Compound, Case, Method, Remark, Reaction energy of ligand uptake [eV]
m-ZrO2(-111) fluorinated to 18.0 F per nm², "reaction Zr* + F* + HCl(g) → ZrCl* + HF(g) at a top Zr atom (originally bonded to already come out onto the surface, 6.4 Å from its site, and has 6 F), rebuilt surface structure, A_cell = 1.33 nm²", ωB97M-V//r2SCAN+rVV10, "not checked against measurements; the surface has many rebuilt forms, and lower ones may exist; the surface is metastable, as it has a lower form", 0.23
unmodified (-111) face of monoclinic-phase ZrO2, "reaction Zr(CH3COO)* + CH3COOH(g) → Zr(CH3COO)2* + H* (on O) at a top Zr atom (originally bonded to 6 O), cell area 1.33 nm²", ωB97M-V//r2SCAN+rVV10, not checked against measurements; a state may be metastable, -2.20
adsorbate-free NiO(100), "reaction Ni* + CH3OH(g) → Ni(OCH3)* + H* (on O) at a top Ni atom (originally bonded to 5 O), cell area 1.38 nm²", ωB97M-V//r2SCAN+rVV10, not checked against measurements, 0.45
β-ZrF4(100) slab, "reaction Zr(C2H5)2* + F* + Zn(C2H5)2(g) → Zr(C2H5)3* + ZnF(C2H5)(g) at a top Zr atom (originally bonded to 6 F), cell area 1.54 nm²", HSE06-D3(BJ)//r2SCAN+rVV10, not checked against measurements, 2.29
amorphous Al2O3 with 7.2 F per nm², "reaction Al(hfac)* + F* + Hhfac(g) → Al(hfac)2* + HF(g) at a top Al atom (originally bonded to 2 O and 2 F), 1.11 nm² cell", RPBE//r2SCAN+rVV10, "not checked against measurements; a state may be metastable; crowded by its periodic images; one patch of a glass that a learned potential made; the surface is metastable, as it has a lower form", 0.92
fivefold site of ScF3(100), "reaction Sc* + pyridine(g) → Sc(py)* (py = pyridine) at a top Sc atom (originally bonded to 5 F), cell area 1.62 nm²", HSE06-D3(BJ)//r2SCAN+rVV10, not checked against measurements, -1.81
HfF4(100), "reaction Hf* + F* + Hacac(g) → Hf(acac)* + HF(g) at a top Hf atom (originally bonded to 6 F), 1.52 nm² cell", rev-vdW-DF2//r2SCAN+rVV10, not checked against measurements, -1.00
NiCl2(10-14) facet, "reaction Ni* + TMEDA(g) → Ni(TMEDA)* (TMEDA = tetramethylethylenediamine) at a top Ni atom (originally bonded to 5 Cl), cell area 1.44 nm²", r2SCAN+rVV10, not checked against measurements, -1.88
α-cristobalite SiO2(101) with 4.9 F per nm², "reaction Si* + F* + Al(CH3)3(g) → Si(CH3)* + AlF(CH3)2(g) at a top Si atom (originally bonded to 3 O and 1 F), 1.63 nm² cell", RPBE//r2SCAN+rVV10, not checked against measurements, -0.71
"wurtzite-type ZnO(10-10), clean surface", "reaction Zn* + CH3OH(g) → Zn(OCH3)* + H* (on O) at a top Zn atom (originally bonded to 3 O), cell area 1.34 nm²", HSE06-D3(BJ)//r2SCAN+rVV10, not checked against measurements; a state may be metastable, -1.21
ZnF2(110) facet, "reaction Zn* + F* + HBr(g) → ZnBr* + HF(g) at a top Zn atom (originally bonded to 5 F), cell area 1.65 nm²", RPBE//r2SCAN+rVV10, not checked against measurements, -0.20
"fluorinated bixbyite In2O3(111), with 3.4 F per nm²", "reaction In(acac)2* + F* + Hacac(g) → In(acac)3* + HF(g) at a top In atom (originally bonded to 3 O and 3 F), 1.78 nm² cell", HSE06-D3(BJ)//r2SCAN+rVV10, not checked against measurements; a state may be metastable, 0.50
bare β-Ga2O3(010), "reaction Ga(CH3COO)* + CH3COOH(g) → Ga(CH3COO)2* + H* (on O) at a top Ga atom (originally bonded to 3 O), 1.37 nm² cell", rev-vdW-DF2//r2SCAN+rVV10, "not checked against measurements; a state may be metastable; the surface is metastable, as it has a lower form", -2.70
α-AlF3(01-12) plus one AlF3 unit, "reaction Al(CH3)2* + F* + Al(CH3)3(g) → Al(CH3)3* + AlF(CH3)2(g) at the added Al atom (originally bonded to 5 F), cell area 1.92 nm²", r2SCAN+rVV10, not checked against measurements; a state may be metastable, 0.88
m-HfO2(-111) fluorinated to 18.3 F per nm², "reaction Hf* + TMEDA(g) → Hf(TMEDA)* (TMEDA = tetramethylethylenediamine) at a top Hf atom (originally bonded to already come out onto the surface, 6.3 Å from its site, and has 6 F), rebuilt surface structure, A_cell = 1.31 nm²", ωB97M-V//r2SCAN+rVV10, "not checked against measurements; the surface has many rebuilt forms, and lower ones may exist; the surface is metastable, as it has a lower form", -2.91
amorphous-state ZrF4, "reaction ZrCl3* + F* + SiCl4(g) → ZrCl4* + SiFCl3(g) at a top Zr atom (originally bonded to 6 F), cell area 1.39 nm²", ωB97M-V//r2SCAN+rVV10, not checked against measurements; a state may be metastable; one site of one small amorphous model, 0.17